DFT results

ClO<sub>8</sub>Se<sub>2</sub>Y<sub>3</sub> (Pnma) was studied in r²SCAN, where its electron density of states mass equals 6.1 m_e, its effective density of conduction states at 300 K equals 3.8e+20 per cm³, its distance to the next conduction band equals 0.00 eV, its hole mass equals 4.1 m_e, its hole density of states mass equals 4.6 m_e and its effective density of valence states at 300 K equals 2.5e+20 per cm³.
SrSnF6 (R-3m) was studied in r²SCAN, where its electron density of states mass equals 0.60 m_e, its effective density of conduction states at 300 K equals 1.2e+19 per cm³, its distance to the next conduction band equals 4.83 eV, its hole mass equals 2.8 m_e, its hole density of states mass equals 3.6 m_e and its effective density of valence states at 300 K equals 1.7e+20 per cm³.
BaFe<sub>4</sub>O<sub>7</sub>Y (P2<sub>1</sub>) was studied in r2SCAN+U, where its electron density of states mass equals 13 m_e, its effective density of conduction states at 300 K equals 1.2e+21 per cm³, its distance to the next conduction band of its spin equals 0.00 eV, its distance to the conduction bottom of the other spin equals 0.20 eV, its hole mass equals 33 m_e and its hole density of states mass equals 14 m_e.
Within r2SCAN+rVV10, HgC2NH2I2 (P-1) is found to have an electron density of states mass of 5.4 m_e, an effective density of conduction states at 300 K of 3.1e+20 per cm³, a distance to the next conduction band of 0.23 eV, a hole mass of 2.1 m_e, a hole density of states mass of 2.5 m_e and an effective density of valence states at 300 K of 1e+20 per cm³.
Within r²SCAN, AuBa<sub>2</sub>F<sub>6</sub> (Cmce) is found to have an electron density of states mass of 3.3 m_e, an effective density of conduction states at 300 K of 1.5e+20 per cm³, a distance to the next conduction band of its spin of 0.00 eV, a distance to the conduction bottom of the other spin of 1.68 eV, a hole mass of 6.5 m_e and a hole density of states mass of 9.6 m_e.
F<sub>6</sub>InNaSi (P312) was studied in r²SCAN, where its electron density of states mass equals 2.1 m_e, its effective density of conduction states at 300 K equals 7.6e+19 per cm³, its distance to the next conduction band equals 1.04 eV, its hole mass equals 2.0 m_e, its hole density of states mass equals 2.9 m_e and its effective density of valence states at 300 K equals 1.2e+20 per cm³.
Within r2SCAN+rVV10, La<sub>3</sub>NSe<sub>3</sub> (C2/m) is found to have an electron density of states mass of 1.8 m_e, an effective density of conduction states at 300 K of 6.1e+19 per cm³, a distance to the next conduction band of 0.09 eV, a hole mass of 3.7 m_e, a hole density of states mass of 3.6 m_e and an effective density of valence states at 300 K of 1.7e+20 per cm³.
Within r2SCAN+rVV10, Cs2Ce2Se3S (P3m1) is found to have an electron density of states mass of 3.1 m_e, an effective density of conduction states at 300 K of 1.4e+20 per cm³, a distance to the next conduction band of its spin of 0.00 eV, a hole density of states mass of 23 m_e, an effective density of valence states at 300 K of 2.7e+21 per cm³ and a distance to the next valence band of its spin of 0.01 eV.
Ra2MnBr6 (P21/c) was studied in r2SCAN+U+rVV10, where its electron density of states mass equals 2.8 m_e, its effective density of conduction states at 300 K equals 1.2e+20 per cm³, its distance to the next conduction band of its spin equals 0.10 eV, its hole density of states mass equals 17 m_e, its effective density of valence states at 300 K equals 1.8e+21 per cm³ and its distance to the next valence band of its spin equals 0.15 eV.
IrO<sub>6</sub>ScY (P-31c) was studied in r²SCAN, where its electron density of states mass equals 1.3 m_e, its effective density of conduction states at 300 K equals 3.7e+19 per cm³, its distance to the next conduction band of its spin equals 0.18 eV, its hole mass equals 3.8 m_e, its hole density of states mass equals 3.5 m_e and its effective density of valence states at 300 K equals 1.7e+20 per cm³.
FeO<sub>7</sub>P<sub>2</sub>Sr (P2<sub>1</sub>/c) was studied in r2SCAN+U, where its electron density of states mass equals 28 m_e, its effective density of conduction states at 300 K equals 3.7e+21 per cm³, its distance to the next conduction band of its spin equals 0.00 eV, its hole mass equals 47 m_e, its hole density of states mass equals 19 m_e and its effective density of valence states at 300 K equals 2.1e+21 per cm³.
BaGe<sub>2</sub>MnS<sub>6</sub> (C2/c) was studied in r²SCAN, where its electron density of states mass equals 1.6 m_e, its effective density of conduction states at 300 K equals 5e+19 per cm³, its distance to the next conduction band of its spin equals 0.00 eV, its hole mass equals 2.9 m_e, its hole density of states mass equals 2.6 m_e and its effective density of valence states at 300 K equals 1e+20 per cm³.
SrIn2NpF8 (Pmmm) was studied in r²SCAN, where its electron density of states mass equals 22 m_e, its effective density of conduction states at 300 K equals 2.5e+21 per cm³, its distance to the next conduction band of its spin equals 0.00 eV, its distance to the conduction bottom of the other spin equals 0.86 eV, its hole mass equals 1.4 m_e and its hole density of states mass equals 0.82 m_e.
Cs<sub>2</sub>Mn<sub>3</sub>S<sub>4</sub> (Ibam) was studied in r2SCAN+rVV10, where its electron density of states mass equals 4.2 m_e, its effective density of conduction states at 300 K equals 2.1e+20 per cm³, its distance to the next conduction band of its spin equals 0.01 eV, its hole mass equals 4.8 m_e, its hole density of states mass equals 6.9 m_e and its effective density of valence states at 300 K equals 4.5e+20 per cm³.
CuF<sub>8</sub>KLi<sub>2</sub> (P-1) was studied in r²SCAN, where its electron density of states mass equals 20 m_e, its effective density of conduction states at 300 K equals 2.2e+21 per cm³, its distance to the next conduction band of its spin equals 0.56 eV, its hole density of states mass equals 23 m_e, its effective density of valence states at 300 K equals 2.8e+21 per cm³ and its distance to the next valence band of its spin equals 0.09 eV.
Within r²SCAN, Eu<sub>2</sub>H<sub>6</sub>Ru (Fm-3m) is found to have an electron density of states mass of 1.4 m_e, an effective density of conduction states at 300 K of 4.3e+19 per cm³, a distance to the next conduction band of its spin of 0.44 eV, a distance to the conduction bottom of the other spin of 0.11 eV, a hole density of states mass of 44 m_e and an effective density of valence states at 300 K of 7.3e+21 per cm³.
ordered Cs<sub>1.5</sub>Na<sub>0.5</sub>BeF<sub>4</sub> (P-3m1) was studied in r²SCAN, where its electron density of states mass equals 0.49 m_e, its effective density of conduction states at 300 K equals 8.6e+18 per cm³, its distance to the next conduction band equals 0.94 eV, its hole mass equals 10 m_e, its hole density of states mass equals 14 m_e and its effective density of valence states at 300 K equals 1.3e+21 per cm³.
Within r²SCAN, alumina (C2/m) is found to have an electron density of states mass of 0.40 m_e, an effective density of conduction states at 300 K of 6.4e+18 per cm³, a distance to the next conduction band of 1.01 eV, a hole mass of 4.0 m_e, a hole density of states mass of 7.4 m_e and an effective density of valence states at 300 K of 5.1e+20 per cm³.
Al<sub>2</sub>Ca<sub>2</sub>MgO<sub>12</sub>Si<sub>3</sub> (P1) was studied in r²SCAN, where its electron density of states mass equals 0.46 m_e, its effective density of conduction states at 300 K equals 7.8e+18 per cm³, its distance to the next conduction band equals 1.71 eV, its hole mass equals 13 m_e, its hole density of states mass equals 20 m_e and its effective density of valence states at 300 K equals 2.3e+21 per cm³.
Ag2IF·H2O (P21) was studied in r2SCAN+rVV10, where its electron density of states mass equals 0.28 m_e, its effective density of conduction states at 300 K equals 3.8e+18 per cm³, its distance to the next conduction band equals 1.74 eV, its hole mass equals 0.93 m_e, its hole density of states mass equals 1.7 m_e and its effective density of valence states at 300 K equals 5.5e+19 per cm³.
Within r²SCAN, NaIO3 (Pnma) is found to have an electron density of states mass of 2.4 m_e, an effective density of conduction states at 300 K of 9.3e+19 per cm³, a distance to the next conduction band of 0.00 eV, a hole mass of 2.4 m_e, a hole density of states mass of 3.8 m_e and an effective density of valence states at 300 K of 1.9e+20 per cm³.
Within r2SCAN+rVV10, monoclinic BaLiRbCl4 (P21/m, #11) is found to have an electron density of states mass of 0.49 m_e, an effective density of conduction states at 300 K of 8.5e+18 per cm³, a distance to the next conduction band of 0.64 eV, a hole mass of 1.6 m_e, a hole density of states mass of 4.6 m_e and an effective density of valence states at 300 K of 2.4e+20 per cm³.
Within r2SCAN+rVV10, Cu<sub>2</sub>Mo(NH<sub>3</sub>)<sub>4</sub>(CN)<sub>8</sub> (Fdd2) is found to have an electron density of states mass of 11 m_e, an effective density of conduction states at 300 K of 9.5e+20 per cm³, a distance to the next conduction band of its spin of 0.00 eV, a distance to the conduction bottom of the other spin of 1.47 eV, a hole mass of 9.8 m_e and a hole density of states mass of 5.6 m_e.
F<sub>8</sub>Na<sub>6</sub>Ni (Fm-3m) was studied in r2SCAN+U, where its electron density of states mass equals 6.0 m_e, its effective density of conduction states at 300 K equals 3.7e+20 per cm³, its distance to the next conduction band of its spin equals 0.07 eV, its distance to the conduction bottom of the other spin equals 0.27 eV, its hole mass equals 27 m_e and its hole density of states mass equals 33 m_e.
cesium chromium triiodide (Pbcn) was studied in r2SCAN+U+rVV10, where its electron density of states mass equals 9.4 m_e, its effective density of conduction states at 300 K equals 7.3e+20 per cm³, its distance to the next conduction band of its spin equals 0.00 eV, its hole mass equals 3.6 m_e, its hole density of states mass equals 4.1 m_e and its effective density of valence states at 300 K equals 2.1e+20 per cm³.
Within r2SCAN+rVV10, C2H6KN4O4P (Fdd2) is found to have an electron density of states mass of 17 m_e, an effective density of conduction states at 300 K of 1.8e+21 per cm³, a distance to the next conduction band of 0.00 eV, a hole mass of 18 m_e, a hole density of states mass of 15 m_e and an effective density of valence states at 300 K of 1.5e+21 per cm³.
Within r2SCAN+rVV10, C17H14BrNO4 (P-1) is found to have an electron density of states mass of 12 m_e, an effective density of conduction states at 300 K of 1e+21 per cm³, a distance to the next conduction band of 0.00 eV, a hole mass of 10 m_e, a hole density of states mass of 11 m_e and an effective density of valence states at 300 K of 8.8e+20 per cm³.
CdKPS<sub>4</sub> (P2<sub>1</sub>/m) was studied in r2SCAN+rVV10, where its electron density of states mass equals 1.4 m_e, its effective density of conduction states at 300 K equals 4.2e+19 per cm³, its distance to the next conduction band equals 0.22 eV, its hole mass equals 1.4 m_e, its hole density of states mass equals 4.3 m_e and its effective density of valence states at 300 K equals 2.3e+20 per cm³.
Ca<sub>2</sub>Na<sub>3</sub>O<sub>6</sub>Os (C2/m) was studied in r²SCAN, where its electron density of states mass equals 12 m_e, its effective density of conduction states at 300 K equals 1.1e+21 per cm³, its distance to the next conduction band of its spin equals 0.00 eV, its hole mass equals 7.2 m_e, its hole density of states mass equals 6.6 m_e and its effective density of valence states at 300 K equals 4.2e+20 per cm³.
Within r²SCAN, H<sub>6</sub>K<sub>2</sub>Ni (Fm-3m) is found to have an electron density of states mass of 1.6 m_e, an effective density of conduction states at 300 K of 4.9e+19 per cm³, a distance to the next conduction band of 2.10 eV and a distance to the next valence band of 0.00 eV.
Within r²SCAN, calcium magnesium orthosilicate olivine is found to have an electron density of states mass of 0.47 m_e, an effective density of conduction states at 300 K of 8.1e+18 per cm³, a distance to the next conduction band of 1.19 eV, a hole mass of 5.0 m_e, a hole density of states mass of 8.5 m_e and an effective density of valence states at 300 K of 6.2e+20 per cm³.
Within r²SCAN, CaF<sub>6</sub>Pu (Fm-3m) is found to have an electron density of states mass of 19 m_e, an effective density of conduction states at 300 K of 2.1e+21 per cm³, a distance to the next conduction band of its spin of 0.00 eV, a distance to the conduction bottom of the other spin of 1.61 eV, a hole density of states mass of 35 m_e and an effective density of valence states at 300 K of 5.3e+21 per cm³.